First-principles data

1. KTl2VCl6 in R-3: r²SCAN+U+rVV10 K 3p electron count per atom (filled states) 6.0, occupied K 3p band centre relative to the VBM -12.22 eV, Tl 6s electron count per atom (filled states) 1.9, occupied Tl 6s band centre relative to the VBM -3.42 eV, Tl 6p electron count per atom (filled states) 0.7, V 3d electron count per atom (filled states) 3.4